{"compound": "Fe2Co6NiSi3", "space_group": "P-3m1", "method": "LDA", "density of states within about 0.4 eV of the Fermi level [states/eV per atom]": 0.796, "spin polarisation near the Fermi level [%]": -42.77, "largest spin moment on one atom [μB]": 2.902}
{"compound": "L12 Pd3Fe", "space_group": "Pm-3m", "system": "neutral Fe-on-Pd antisite, 32-atom cell", "method": "LDA", "density of states within about 0.4 eV of the Fermi level [states/eV per atom]": 1.057, "spin polarisation near the Fermi level [%]": -47.72, "net spin moment of the cell [μB]": 35.22, "largest spin moment on one atom [μB]": 3.113}
{"compound": "Fe3O4", "space_group": "I41/amd, #141", "system": "nickel on the iron site (Ni_Fe) (4-fold site), substitution level 1/12", "method": "GGA-PBEsol", "remark": "not the ground state", "density of states within about 0.4 eV of the Fermi level [states/eV per atom]": 0.869, "spin polarisation near the Fermi level [%]": -90.21, "net spin moment of the cell [μB]": 22, "largest spin moment on one atom [μB]": 3.374}
{"compound": "Cs3RbAu7Sn2", "space_group": "R3m", "method": "r²SCAN", "density of states within about 0.4 eV of the Fermi level [states/eV per atom]": 0.262, "energy of mixing from Cs4Au7Sn2 and Rb4Au7Sn2 in the R-3m structure [meV/atom]": 2.081}
{"compound": "Au5CuSn6", "space_group": "R-3", "system": "neutral Sn vacancy, 24-atom cell", "method": "GGA-PBEsol", "density of states within about 0.4 eV of the Fermi level [states/eV per atom]": 0.368}
{"compound": "MnCoPd6", "space_group": "P4/mmm, #123", "method": "LDA (VWN)", "density of states within about 0.4 eV of the Fermi level [states/eV per atom]": 1.170, "spin polarisation near the Fermi level [%]": -33.52, "largest spin moment on one atom [μB]": 3.778}
{"compound": "LaIrGe3", "space_group": "I4mm, #107", "system": "gallium on the germanium site (Ga_Ge) (4-fold site), 6.67% Ga doping", "method": "r²SCAN", "density of states within about 0.4 eV of the Fermi level [states/eV per atom]": 0.293}
{"compound": "ZrBr3", "space_group": "P63/mcm, #193", "system": "neutral zirconium vacancy (V_Zr), supercell of 24 atoms", "method": "PBE+D3(BJ)", "remark": "doubtful: the average over energy may be far from the value at the Fermi level itself, and can even change the other way", "density of states within about 0.4 eV of the Fermi level [states/eV per atom]": 0.025}
{"compound": "CSi3", "space_group": "P-4m2", "system": "As substituting for C, 25% As", "method": "PBE+D3(BJ)", "density of states within about 0.4 eV of the Fermi level [states/eV per atom]": 0.155}
{"compound": "Li2Fe2PAs", "space_group": "P4mm, #99", "method": "GGA-PBE", "remark": "doubtful: the average over energy may be far from the value at the Fermi level itself, and can even change the other way", "density of states within about 0.4 eV of the Fermi level [states/eV per atom]": 0.546}
{"compound": "TiSSe", "system": "2D sheet", "method": "LDA", "density of states within about 0.4 eV of the Fermi level [states/eV per atom]": 0.271}
{"compound": "Ru2CoCuAl2", "space_group": "P2/m, #10", "method": "GGA-PBE", "density of states within about 0.4 eV of the Fermi level [states/eV per atom]": 0.900, "spin polarisation near the Fermi level [%]": -24.20, "largest spin moment on one atom [μB]": 1.158}
{"compound": "ullmannite-type PdSbS", "space_group": "P213", "method": "r2SCAN+rVV10", "density of states within about 0.4 eV of the Fermi level [states/eV per atom]": 0.379}
{"compound": "WTiTeSe3", "system": "sheet", "method": "GGA-PBEsol", "density of states within about 0.4 eV of the Fermi level [states/eV per atom]": 0.592, "energy of mixing from WTiTe4 and WTiSe4 as such sheets [meV/atom]": -4.110}
{"compound": "CoNiB2", "space_group": "Amm2, #38", "system": "carbon on the boron site (C_B) (next to 2 B), 25% C doping", "method": "LDA", "remark": "doubtful: the average over energy may be far from the value at the Fermi level itself, and can even change the other way", "density of states within about 0.4 eV of the Fermi level [states/eV per atom]": 0.480}
{"compound": "WNbS2Se2", "space_group": "P3m1", "system": "N substituting for Se (next to 3 Nb), 1 in 8", "method": "r²SCAN", "density of states within about 0.4 eV of the Fermi level [states/eV per atom]": 0.352}
{"compound": "NbWS3Se", "space_group": "P1, #1", "system": "tellurium on the selenium site (Te_Se) (next to 2 Nb and 1 W), substitution level 1/4", "method": "rev-vdW-DF2", "density of states within about 0.4 eV of the Fermi level [states/eV per atom]": 0.447}
{"compound": "Pt2Si", "space_group": "I4/mmm, #139", "system": "gold on the platinum site (Au_Pt), substitution level 1/16", "method": "GGA-PBEsol", "density of states within about 0.4 eV of the Fermi level [states/eV per atom]": 0.256}
{"compound": "C15 ZrMo2", "system": "vanadium on the molybdenum site, substitution level 1/16", "method": "r²SCAN", "density of states within about 0.4 eV of the Fermi level [states/eV per atom]": 0.596}
{"compound": "C14 ZrAl2", "method": "GGA-PBEsol", "density of states within about 0.4 eV of the Fermi level [states/eV per atom]": 0.381}
{"compound": "rock-salt HfC", "space_group": "Fm-3m, #225", "system": "germanium on the carbon site (Ge_C), substitution level 1/16", "method": "r²SCAN", "density of states within about 0.4 eV of the Fermi level [states/eV per atom]": 0.132}
{"compound": "In2BP2As", "space_group": "I-4m2", "system": "neutral In-on-As antisite, 30-atom cell", "method": "r²SCAN", "remark": "doubtful", "density of states within about 0.4 eV of the Fermi level [states/eV per atom]": 0.230}
{"compound": "TlBPAs", "space_group": "R3m, #160", "system": "germanium on the arsenic site (Ge_As), 25% Ge doping", "method": "GGA-PBE", "density of states within about 0.4 eV of the Fermi level [states/eV per atom]": 0.174}
{"compound": "CSi7", "space_group": "P1", "system": "neutral C-on-Si antisite (site 7 of 7), under -0.75% of biaxial strain in the (001) plane (on the ordered crystal's own axes), 32-atom cell", "method": "LDA", "density of states within about 0.4 eV of the Fermi level [states/eV per atom]": 0.084}